copper in Fm-3m, randomly distributed substitutional Ag on Cu sites, defect-to-lattice-site ratio 12.0:100; r2SCAN on PBEsol geometries; density of states at the Fermi level: 0.28 states/(eV atom)
niobium disilicide in P6_222, freestanding NW (wire axis ∥ [0001], D = 0.87 nm), wire stoichiometry Nb9Si18, 27 atoms in the 1D unit cell; r2SCAN meta-GGA (remark: partly reconstructed from the ideal cut; magnetic here, unlike the bulk, perhaps spuriously; functionals differ widely on its moments; another spin state competes; another spin state is nearly tied, and may conduct very differently); density of states at the Fermi level: 0.314 states/(eV atom)
amorphous Ru50Ti50, melt-quenched; LDA on PBEsol geometries (remark: a learned potential made the glass); density of states at the Fermi level: 0.82 states/(eV atom)
a-Ru50Mo50, liquid-quenched; LDA on PBEsol geometries (remark: a learned potential made the glass); density of states at the Fermi level: 0.91 states/(eV atom)
a-Ti48C12N40, liquid-quenched; r2SCAN on PBEsol geometries (remark: some light atoms bonded to each other; a learned potential made the glass); density of states at the Fermi level: 0.37 states/(eV atom)
amorphous Ru72W18N10, melt-quenched; r2SCAN on PBEsol geometries (remark: a learned potential made the glass); density of states at the Fermi level: 0.80 states/(eV atom)
Al3Ir in P63/mmc, free-standing 0.85 nm diameter [2-1-10] nanowire, 16 atoms per repeat, as Al12Ir4; PBEsol on rescaled r2SCAN geometries (remark: partly reconstructed from the ideal cut); density of states at the Fermi level: 0.352 states/(eV atom)
a-Ni45Al30O25, melt-quenched, ferromagnetic initial moments; LDA on PBEsol geometries (remark: its elements have begun to separate, so it may depend on the cell's size; a learned potential made the glass); density of states at the Fermi level: 0.62 states/(eV atom)
OsAl in Pm-3m, suspended (110)-oriented film, 1.91 nm in thickness,, 9-layer slab; RPBE on rescaled r2SCAN geometries; density of states at the Fermi level: 0.827 states/(eV atom)
aluminum in Fm-3m, randomly distributed substitutional Ga on Al sites, defect-to-lattice-site ratio 5.8:100; DFT (PBEsol); density of states at the Fermi level: 0.40 states/(eV atom)
hafnium disilicide in Cmcm, freestanding NW (wire axis ∥ [100], D = 0.92 nm), wire stoichiometry Hf5Si10, 15 atoms in the 1D unit cell; PBEsol on rescaled r2SCAN geometries (remark: partly reconstructed from the ideal cut; its moments gain little, and may vanish with more k-points); density of states at the Fermi level: 0.550 states/(eV atom)
scandium trialuminide in Pm-3m, randomly distributed substitutional Ru on Al sites, 12.0 defects per 100 lattice sites, i.e. 16% of the Al sublattice; r2SCAN on PBEsol geometries; density of states at the Fermi level: 0.43 states/(eV atom)
TiSi2 in Fddd, randomly placed Mg atoms on Ti sites, 2.9 per 100 lattice sites, or 9% of the Ti sites; LDA on PBEsol geometries; density of states at the Fermi level: 0.38 states/(eV atom)
Cu2Al3 in P-3m1, suspended (11-20)-oriented film, 1.23 nm in thickness,, 6-layer slab; RPBE on rescaled r2SCAN geometries; density of states at the Fermi level: 0.308 states/(eV atom)
tantalum nitride in Fm-3m, freestanding NW (wire axis ∥ [111], D = 0.42 nm), wire stoichiometry Ta5N5, 10 atoms in the 1D unit cell; PBEsol on rescaled r2SCAN geometries; density of states at the Fermi level (broadened, with the Fermi level inside its gap): 0.0004 states/(eV atom)
zirconium disilicide in Cmcm, freestanding NW (wire axis ∥ [100], D = 0.59 nm), wire stoichiometry Zr2Si4, 6 atoms in the 1D unit cell; RPBE on rescaled r2SCAN geometries; density of states at the Fermi level: 0.750 states/(eV atom)
Co2Si in Pnma, antisite disorder, long-range order parameter 0.51, where 1 is ordered and 0 random, begun with parallel moments; DFT (PBEsol) (remark: any ferromagnetism of this host is weak, and may not be real; a cell changed shape, which a film might not allow); density of states at the Fermi level: 0.97 states/(eV atom); energy above the perfect crystal: 0.198 eV/atom
Cu3Al in Pmmn, freestanding NW (wire axis ∥ [001], D = 0.74 nm), repeat unit Al4Cu12 (16 atoms), axes chosen so that a is shorter than b; r2SCAN meta-GGA; density of states at the Fermi level: 0.372 states/(eV atom)
nickel monosilicide in Pnma, randomly distributed substitutional Cl on Si sites, 3.1 defects per 100 lattice sites, i.e. 6% of the Si sublattice; r2SCAN on PBEsol geometries; density of states at the Fermi level: 0.30 states/(eV atom)
titanium aluminide in P4/mmm, suspended (110)-oriented film, 1.83 nm in thickness,, orientation relative to the four-atom cell axes, 13 atomic planes with aluminum as the outermost plane on each side; PBEsol on rescaled r2SCAN geometries (remark: functionals differ widely on its moments); density of states at the Fermi level: 0.803 states/(eV atom)
rhodium in Fm-3m, randomly distributed substitutional Mo on Rh sites, defect-to-lattice-site ratio 12.0:100; DFT (PBEsol); density of states at the Fermi level: 1.1 states/(eV atom)
RuAl in Pm-3m, antisite disorder, long-range order parameter 0.51, where 1 is ordered and 0 random, begun with parallel moments; r2SCAN on PBEsol geometries (remark: this functional tends to overestimate metals' moments; relaxed without spin); density of states at the Fermi level: 0.49 states/(eV atom); energy above the perfect crystal: 0.271 eV/atom
tantalum carbide in Fm-3m, suspended (111)-oriented film, 2.97 nm in thickness,, 23-layer slab, Ta-terminated on both sides; r2SCAN meta-GGA; density of states at the Fermi level: 0.314 states/(eV atom)
tantalum disilicide in P6_222, freestanding NW (wire axis ∥ [0001], D = 0.65 nm), wire stoichiometry Ta5Si10, 15 atoms in the 1D unit cell; r2SCAN meta-GGA (remark: partly reconstructed from the ideal cut); density of states at the Fermi level: 0.222 states/(eV atom)